Calculated properties

Mo(N(CH3)2)4 + SiH2Cl2 → Mo(N(CH3)2)3(SiHCl2) + HN(CH3)2 (silylation, gas phase) by ωB97M-V//ωB97X-D3(BJ) (remark: not checked against measurements) => enthalpy of reaction at 298 K 27.5 kJ/mol, Gibbs free energy of reaction at 100 °C and 1 bar 18.4 kJ/mol, Gibbs free energy of reaction at 200 °C and 1 bar 16.6 kJ/mol, Gibbs free energy of reaction at 300 °C and 1 bar 14.9 kJ/mol, Gibbs free energy of reaction at 400 °C and 1 bar 13.4 kJ/mol
bare Si0.5Ge0.5(100), with buckled dimers (p(2×2)), surface Si atom (bonded to Si and Ge, and to O of the adsorbate; 0.7 Å below the adsorbate-free surface's top heavy atom) beside adsorbed atomic O, coverage 0.82 per nm² by r2SCAN ΔSCF on r2SCAN+rVV10 geometries (remark: one random arrangement of the alloy; a bond of the surface opens; less sure, as electrons probably drifted into a level that the hole pulls down) => Si 2p3/2 binding energy (referenced to the vacuum level of the adsorbate-free surface, calibrated to one measured line) 105.31 eV, ΔEB(Si 2p3/2) relative to the substrate line 1.10 eV, core-hole screening contribution to the Si 2p3/2 BE shift relative to the substrate signal 0.13 eV
the gas-phase protolysis Ga(C2H5)2Cl + HCl → Ga(C2H5)Cl2 + C2H6 by ωB97X-D3(BJ) => length of the new gallium–chlorine bond in the first reaction product 2.13 Å, Mayer bond order of the new Ga-Cl bond in the first product 1.12, q_Ga (Hirshfeld, product 1) 0.51 e, length of the newly formed H–C bond in the second product 1.10 Å, MBO(H–C) for the new bond in the second product 0.98
SiHCl3* → SiHCl2* + Cl* elementary reaction on Si-terminated IrSi ((011) facet, axes b < a < c) with an Ir precoverage of 19.1 per nm², lateral cell area: 1.57 nm² by rev-vdW-DF2 (remark: this method missed its lab check on clean surfaces' barriers; the surface itself rearranges; the saddle is mainly another motion than the bond's breaking) => TS energy vs. gas-phase reactant -0.50 eV
amorphous InGaZnO4 (cooled at 270 K/ps), O atom (of a hydroxyl; neighbours Zn at 2.03 Å (which has 4 O), Zn at 2.07 Å (4 O), In at 2.33 Å (6 O); H at 0.965 Å; 0.97 Å from the defect) at interstitial H (charge +1; as a hydroxyl; nearest metals Zn at 2.6 Å, Zn at 2.6 Å, Zn at 2.7 Å, In at 2.9 Å and Ga at 3.1 Å), 1 eV broadening, energy scale calibrated to ZnO's measured peak by r2SCAN with half a core hole (remark: such values missed their lab check; a learned potential made the glass) => rising-edge energy at 0.25 Mb in the O K-edge absorption spectrum 533.92 eV, O K-edge XAS centroid (528–548 eV) 540.04 eV, energy of the 1st of 5 peaks in the oxygen K-edge X-ray absorption spectrum 536.4 eV, O K-edge absorption peak energy (2nd of 5 peaks) 538.1 eV, energy of the 3rd of 5 peaks in the O K-edge XAS spectrum 541.7 eV, O K-edge XAS peak position (4th of 5 peaks) 544.4 eV
bare Cu(111), ordered monolayer of the carboxylic acid C8H8O2 (R-COOH → RCOO* + ½ H2, R = benzyl), 5.21 molecules per nm², 2 per cell by optB88-vdW on rev-vdW-DF2 geometries (remark: this kind of calculation missed its lab check; such changes were mostly too negative; noisy by about 0.05 eV) => coating-induced work function change -0.75 eV
amorphous In-Ga mixed oxide with a molar In-to-Ga ratio of 2:1, O atom (bonded to 4 In; 3.85 Å from the defect) at an O vacancy holding two H (charge 0; as two H on metals; the missing O was bonded to 1 In and 2 Ga; nearest metals Ga at 2.0 Å, Ga at 2.1 Å, In at 2.4 Å, In at 2.9 Å and Ga at 3.6 Å) by LAK on r2SCAN geometries (remark: such values missed their lab check; a learned potential made the glass; the sign means little, as η is near 1) => oxygen-17 quadrupolar coupling C_Q 1.71 MHz
bare monoclinic ZrO2(-111), F atom (bonded to C; one of 2 alike) of intact adsorbed CHF3, coverage 0.75 per nm² by PBEsol ΔSCF on r2SCAN+rVV10 geometries (remark: its lab check passed, but had no case like this) => F 1s binding energy (referenced to the vacuum level of the adsorbate-free surface, calibrated to one measured line) 694.02 eV
TiAl (P4/mmm), L10 structure, in biaxial tension in (001), equal strains in the plane, free along its normal by DFT (r2SCAN) => small-strain biaxial modulus 195 GPa
antiferrodistortive strontium titanium trioxide, Os_Ti center, net spin moment: 3 μB for charge +1, 2 μB for charge 0 by HISS (remark: depends on the cell's size; may include a distortion of the host itself; such values missed their lab check) => vertical luminescence energy for conduction-band electron capture, initial defect charge +1 0.08 eV, vertical absorption energy for exciting an electron from the defect at charge 0 to the conduction band 2.00 eV, vertical optical emission energy, defect to valence band, charge 0 before capture 2.05 eV, vertical photoionisation energy for hole release from charge state +1 3.98 eV
surface reaction HCHO(ads) → HCO(ads) + H(ads) on Mo(110) precovered with 2.3 ethylcyclopentadienyl groups per nm², lateral cell area: 1.75 nm² by rev-vdW-DF2 => C-H bond length in the transition state (breaking bond) 1.58 Å, magnitude of the imaginary vibrational wavenumber at the saddle point, slab kept rigid 900 cm-1, net Bader charge of the adsorbate at the transition state -1.24 e, zero-point energy contribution to the forward activation barrier -0.13 eV
adsorbed CHCHCCH on Al-terminated NiAl(100) by rev-vdW-DF2 (remark: this method missed its lab check) => E_form using CH4 gas and H2 gas as references 3.65 eV
amorphous Ta2O5 with 4.7 OH per nm², reaction O-AlMe2* + H2O → O-AlMe(OH)* + CH4 (co-reactant's ligand exchange; following O-H* + AlMe3 → O-AlMe2* + CH4; the grafted Al is bonded to one O and one OH of the surface), 1.27 nm² cell by HSE06-D3(BJ)//r2SCAN+rVV10 (remark: one patch of a glass that a learned potential made) => calculated E_gap (thin slab, incl. surface states, before reaction) 3.36 eV, position of the slab's highest filled level on the vacuum scale prior to the reaction step -6.61 eV, vacuum-aligned lowest empty level of the slab before the surface reaction -3.25 eV, calculated post-reaction bandgap of the thin slab with surface states included and any volatile product desorbed 3.95 eV, vacuum-aligned highest occupied eigenvalue of the slab in the final state without any gas-phase product -6.81 eV, E_LUMO of the reacted slab vs. vacuum (any gas-phase product removed) -2.86 eV
the first transition state in the aqueous cleavage of the Si-N bond of Si(OH)3-N(CH3)SiH3 (a cluster model of SiCN) by acid hydrolysis with H3O⁺, 3 further explicit waters, etchant at 1 mol/L, associative path; at this point: Si-O forms by B3LYP-D4/C-PCM => Si(central)–N(leaving) bond length 1.885 Å, imaginary frequency magnitude 126 cm-1, length of the forming Si–O bond 2.330 Å, ∠(incoming group···central atom–leaving group) 176 °
gaseous ClO3F, name: fluorotrioxochlorine by binary-encounter-Bethe (BEB) theory on Hartree-Fock orbitals with an ωB97M-V threshold (remark: this method missed its lab check) => total electron ionization (EI) cross-section maximum 6.41 Å²
MoI4 adsorbed on Si-terminated tetragonal MoSi2(112) precovered with 4.0 N(CH3)2 per nm², lateral cell area: 1.24 nm² by rev-vdW-DF2 (remark: it may split as it lands) => nearest surface Si distance from adsorbate I 3.05 Å, longest Mo-I bond length in the adsorbate 2.64 Å
rhenium (P63/mmc), substitutional vanadium by DFT (r2SCAN) => QTAIM atomic charge q(V) 1.09 e, μ(V) 0 μ_B, relaxation volume ΔV_rel -0.9 Å³, shortest V-Re interatomic distance 2.73 Å
Ni(iPr-amd)2 adsorbed on Ni/Si-terminated NiSi(111) precovered with 7.8 Ni per nm², 1.54 nm² cell, iPr-amd: N,N'-diisopropylacetamidinate by rev-vdW-DF2 (remark: the surface itself rearranges; close to its periodic image, so may depend on the cell's size) => nearest surface Si distance from adsorbate Ni 2.27 Å, shortest nickel-nickel bond from adsorbate to surface 2.41 Å, nearest surface Ni distance from adsorbate N 1.96 Å, nearest surface Si distance from adsorbate N 1.85 Å, nearest surface Ni distance from adsorbate H 1.82 Å, longest intra-adsorbate C-C bond length 1.54 Å
Zn4SeS3 (P-43m), Ti_i center, chemically ordered alloy by DFT (r2SCAN) (remark: the spin is unsure; a lower state may be missing) => local magnetic moment on the Ti atom in charge state +1, within its PAW sphere 1.96 μ_B
4H-SiC(11-20) surface covered with nitrided SiO2, interstitial H (charge -1; 2.4 Å into the amorphous SiO2 from the interface; nearest its centre are H at 0.0 Å, Si at 1.4 Å and Si at 2.2 Å) in a stack by PBEsol on HSE06 geometries (remark: atoms' shifts narrowly missed their lab check; one small model of the interface) => defect-induced initial-state ΔEB(Si 2p) for one atom at a distance of 3.7 Å from the defect center -0.37 eV, change in Si 2p binding energy on introducing the defect (initial-state model, single atom, lower in value of 2 kinds of site 3.8 Å from the defect centre) -0.25 eV, defect-induced Si 2p core-level binding energy shift (initial-state approximation, single atom at 3.8 Å from the defect centre, higher-valued of 2 groups there) -0.14 eV
a single Sb adatom on Si(100)-(2×1), with one Cl on each dimer atom by rev-vdW-DF2 (remark: not checked against measurements; the adatom is metastable, as it's lower once it enters or rearranges the surface) => adsorption energy relative to the free atom (negative = bound) -0.175 eV
Si3H8* → SiH3SiHSiH3* + H* on the Si-terminated Mo5Si3(110) surface by optB88-vdW//rev-vdW-DF2 (remark: the same calculation in rev-vdW-DF2 missed its lab check; it probably has a faster way to split; a reactant or product has no intact minimum) => TS energy vs. gas-phase reactant -0.77 eV
amorphous In-Ga-Zn oxide (In:Ga:Zn = 2:3:1), O vacancy (charge +1; the missing O was bonded to 1 In and 2 Ga; nearest metals Ga at 1.8 Å, In at 2.0 Å, Ga at 2.2 Å, Zn at 3.0 Å and In at 3.2 Å) by LAK on r2SCAN geometries (remark: not checked against measurements; a learned potential made the glass; this form is never the stable one in HSE06) => square root of the second central moment of the full EPR spectrum due to In, Ga and H hyperfine interactions 89.5 mT, rms width of the whole ESR spectrum from In, Ga and H hyperfine coupling with the dominant nucleus omitted 52.9 mT, effective fraction of the ~170-atom cell over which the spin is delocalised (participation ratio) 0.047
zinc-blende GaP (F-43m), Cr on Ga's site, charge 0, spin 3/2, about C3v symmetry, nucleus: Ga with 4 P at 2.35 to 2.36 Å, 3.96 Å from the atom with the most spin, mean of 3 alike by PBEsol on HSE06 geometries => N↑ − N↓ in the atom's Voronoi cell 0.025 electrons
hydroxyl-covered monoclinic HfO2(-111) with OH densities of 2.3 nm⁻² (terminal) and 2.3 nm⁻² (bridging), surface Hf atom (bonded to 6 O, and to C of the adsorbate; 1.6 Å below the adsorbate-free surface's top heavy atom) beside the adsorbed product of the step O-H* + AlMe3 → O-AlMe2* + CH4, surface coverage 0.76 nm⁻² by r2SCAN ΔSCF on r2SCAN+rVV10 geometries (remark: its lab check passed, but had no case like this; its calibration, in a metal, may not carry over; the product may have lower forms; less sure for a transition metal in a compound) => Hf 4f7/2 binding energy (referenced to the vacuum level of the adsorbate-free surface, calibrated to one measured line) 21.55 eV
a-InGaZnO (In:Ga:Zn = 1:4:1), O atom (of those within 4 Å) whose 1s level changes most at an O vacancy (charge 0) by r2SCAN ΔSCF (remark: not checked against measurements; a learned potential made the glass; some sites may ionize in a larger cell; some sites include a lasting rearrangement of the glass) => ΔEB(O 1s) relative to the O average in the defect-free film (mean of 32 sites) -0.12 eV, O 1s BE shift vs. the defect-free film's O mean (lowest of 32 sites) -1.23 eV, O 1s core-level shift (CLS) from the mean O 1s BE of the defect-free film, maximum across 32 sites 0.91 eV, 1σ spread of the O 1s core-level binding-energy shift over 32 sites 0.53 eV, mean O 1s core-level binding-energy shift over the 8 sites bonded to 3 Ga (relative to the O mean in the defect-free film) 0.08 eV, O 1s XPS binding energy shift from the oxygen average of the defect-free film, mean of the 8 sites coordinated to 1 In and 2 Ga 0.05 eV
reaction NiCp2(g) → Ni(s) + 15/2 C(s) + 5/2 CH4(g) by RPBE//rev-vdW-DF2 (remark: this method missed its lab check, putting depositions too far uphill) => ΔE_elec of reaction -4.35 eV, ΔrG at 200 °C, pi = 1 bar for every gas -5.00 eV, ΔrG at 300 °C, pi = 1 bar for every gas -5.13 eV, ΔrG at 400 °C, pi = 1 bar for every gas -5.24 eV
amorphous Ga-Zn mixed oxide with a molar Ga-to-Zn ratio of 1:2, O atom (bonded to 1 Ga and 3 Zn; 3.13 Å from the defect) at an O vacancy holding two H (charge +2; as one H on metal and a hydroxyl; the missing O was bonded to 1 Ga and 3 Zn; nearest metals Ga at 1.7 Å, Zn at 2.1 Å, Zn at 2.3 Å, Zn at 2.9 Å and Ga at 3.4 Å) by LAK on r2SCAN geometries (remark: such values missed their lab check; a learned potential made the glass) => oxygen-17 quadrupolar coupling C_Q -1.85 MHz
gas-phase ligand exchange PtH2(MeCp)(CH3) + AlH3 → PtH3(MeCp) + AlH2(CH3) by ωB97X-D3(BJ) => r(Pt–C) of the reacting bond in the first reactant 2.06 Å, BO_Mayer(Pt–C) of the reacting bond in reactant 1 0.91, net charge on the Pt atom in reactant 1 by Hirshfeld partitioning 0.34 e, second reactant's reacting Al–H bond length 1.59 Å, Mayer bond order of the reacting Al-H bond in the second reactant 0.95, net atomic charge of Al in the second reactant from Hirshfeld analysis 0.49 e
wurtzite GaN with Mg on 8.33% of the cation sites and Ti on 8.33% of the cation sites, (0001) film at 0% biaxial strain, one quasi-random Ga40Mg4Ti4N48 cell, lowest unconstrained path found for polarization reversal in 48 formula units by DFT (PBEsol) (remark: not checked against measurements) => switching barrier Eb 96.9 meV per formula unit
F at the Σ5 (210)[001] symmetric tilt grain boundary in bcc W, most stable interstitial site, one solute atom per 0.90 nm² by DFT (r2SCAN) (remark: this method missed its lab check) => segregation energy relative to a substitutional site in bulk W (negative = favorable segregation) -3.24 eV
gas-phase conversion of Al(NH2)Cl2 to Al(NH2)2Cl via protonolysis by NH3 with release of HCl by ωB97X-D3(BJ) => S(products) − S(reactants) at 298 K and 1 bar -2.1 J/(mol K), ΔZPE_rxn -9.7 kJ/mol